Computed values

K2WO4 (space group C2/m) was studied in RPBE, where its calculated direct band gap equals 4.70 eV. Within G₀W₀@r²SCAN, defect chalcopyrite ZnGa2S4 (r2SCAN-optimized structure) is found to have a calculated direct band gap of 3.99 eV.